DFT results

Calculations on Rh2MnAl in Fm-3m with DFT-r2SCAN yield a mean E_vac for a set of vacancies of 1.79 eV.
With r2SCAN+rVV10, we obtain for ZrTe3 in P21/m a weighted surface energy of the Wulff shape of 0.33 J/m^2, an area fraction of the dominant facet family in the Wulff shape of 42 %, a flatness of the Wulff construction of 1.66, an elongation of the Wulff shape of 2.04, an equilibrium crystal shape (ECS) sphericity Ψ of 0.80 and a formation energy of a 5 nm nanoparticle of -0.736 eV atom⁻¹.